First-principles data

HfNbTa6C4 in Cm
functional: PET-OMAD-S (machine-learned potential)
G_Hill: 102.9 GPa
Young's modulus (Voigt–Reuss–Hill average): 265.5 GPa
highest phonon frequency at q = 0 for the cell used in the calculation: 687.7 cm^-1
ΔE_mix vs. C2/m NbTa3C2 and C2/m HfTa3C2: -3.055 meV/atom
Poisson's ratio (Hill): 0.291
isotropic aggregate VP: 4.985 km/s